Computed values

crystal; system; method; remark; bond dissociation energy (BDE) at 0 K [eV]
the gas-phase dissociation PhCHO → C7H5O (SMILES O=[C]c1ccccc1) + H; parent molecule: benzaldehyde; r²SCAN-D4//ωB97X-D3(BJ); not checked against measurements; 3.69
gas-phase dissociation BMe2(NSi2H6) → BMe2 + NSi2H6; -; ωB97M-V//ωB97X-D3(BJ); not checked against measurements; 5.82
gas-phase dissociation Ru(allyl)I(CO)2 → RuI(CO)2 + allyl; -; r²SCAN-D4//ωB97X-D3(BJ); not checked against measurements; 2.33
gas-phase dissociation Zn(OH)(acac) → Zn(OH) + acac; acac: acetylacetonato; r²SCAN-D4//ωB97X-D3(BJ); not checked against measurements; 4.01
gas-phase dissociation BMe(NEt2) → BMe + NEt2; -; B2GP-PLYP-D3(BJ)//ωB97X-D3(BJ); not checked against measurements; 4.19
cleavage of the MoF2Cl2–Cl bond in gas-phase MoF2Cl3; -; ωB97M-V//ωB97X-D3(BJ); not checked against measurements; 2.15
fragmentation of SiH into silicon and hydrogen atoms in the vapor phase; -; B2GP-PLYP-D3(BJ)//ωB97X-D3(BJ); not checked against measurements; 2.99
the gas-phase dissociation MoHF4 → MoHF3 + F; -; ωB97M-V//ωB97X-D3(BJ); not checked against measurements; 3.79
cleavage of the HfH2Cl–Cl bond in gas-phase HfH2Cl2; -; r²SCAN-D4//ωB97X-D3(BJ); not checked against measurements; 5.54
the gas-phase dissociation Si(NH2)(OMe)3 → Si(NH2)(OMe)2 + OCH3; -; ωB97M-V//ωB97X-D3(BJ); not checked against measurements; 5.32
gas-phase dissociation InMeI → InI + CH3; -; r²SCAN-D4//ωB97X-D3(BJ); not checked against measurements; 0.64
cleavage of the Rh(PF3)2–Cl bond in gas-phase RhCl(PF3)2; -; ωB97M-V//ωB97X-D3(BJ); not checked against measurements; 3.64
gas-phase dissociation GeH(NMe2)2 → Ge(NMe2)2 + H; -; r²SCAN-D4//ωB97X-D3(BJ); not checked against measurements; 1.44
gas-phase dissociation CF3COMe → CH3C(O)CF2 + F; parent molecule: 1,1,1-trifluoroacetone; PBE0-D3(BJ)//ωB97X-D3(BJ); not checked against measurements; 4.72
cleavage of the BCl(NCO)–Cl bond in gas-phase BCl2(NCO); -; r²SCAN-D4//ωB97X-D3(BJ); not checked against measurements; 4.93
the gas-phase dissociation SeH(NCO) → SeH + NCO; -; CCSD(T)//ωB97X-D3(BJ); not checked against measurements; 2.48
cleavage of the NbCl3–O bond in gas-phase NbOCl3; -; ωB97M-V//ωB97X-D3(BJ); "not checked against measurements; unsure, as CCSD(T) disagrees"; 7.30
unimolecular gas-phase decomposition of SiCl2(OH2) to SiCl2 + H2O; -; B2GP-PLYP-D3(BJ)//ωB97X-D3(BJ); not checked against measurements; 0.42
the gas-phase dissociation CHF2 → CHF + F; -; r²SCAN-D4//ωB97X-D3(BJ); not checked against measurements; 5.12
unimolecular gas-phase decomposition of BH(OH) to BH + OH; -; ωB97M-V//ωB97X-D3(BJ); not checked against measurements; 5.52
unimolecular gas-phase decomposition of W(CO)2 to W(CO) + CO; -; r²SCAN-D4//ωB97X-D3(BJ); "not checked against measurements; a ground state's spin is unsure"; 2.46
gas-phase dissociation TaCl5(thf) → TaCl4(thf) + Cl; thf: tetrahydrofuran; ωB97M-V//ωB97X-D3(BJ); not checked against measurements; 3.57
unimolecular gas-phase decomposition of GeH3(SiH3) to GeH3 + SiH3; -; B2GP-PLYP-D3(BJ)//ωB97X-D3(BJ); not checked against measurements; 3.11
cleavage of the RuH2–Cl bond in gas-phase RuH2Cl; -; CCSD(T)//ωB97X-D3(BJ); "not checked against measurements; a species has a lower, rearranged form"; 3.40
cleavage of the TaBr–Cl bond in gas-phase TaClBr; -; CCSD(T)//ωB97X-D3(BJ); "not checked against measurements; includes a large, rough spin-orbit shift; a ground state's spin is unsure"; 5.05
the gas-phase dissociation RuH2(PF3)3 → RuH2(PF3)2 + PF3; -; B2GP-PLYP-D3(BJ)//ωB97X-D3(BJ); not checked against measurements; 2.00
cleavage of the RhF2–H bond in gas-phase RhHF2; -; CCSD(T)//ωB97X-D3(BJ); not checked against measurements; 2.11
gas-phase dissociation GeHMe3 → GeMe3 + H; -; PBE0-D3(BJ)//ωB97X-D3(BJ); not checked against measurements; 3.49
cleavage of the InHCl–Cl bond in gas-phase InHCl2; -; ωB97M-V//ωB97X-D3(BJ); not checked against measurements; 3.95
gas-phase dissociation InPhCl2 → InPhCl + Cl; -; r²SCAN-D4//ωB97X-D3(BJ); not checked against measurements; 3.89
cleavage of the RhCl–O bond in gas-phase RhOCl; -; PBE0-D3(BJ)//ωB97X-D3(BJ); not checked against measurements; 3.72
cleavage of the ClO–O bond in gas-phase ClO2; -; r²SCAN-D4//ωB97X-D3(BJ); not checked against measurements; 2.83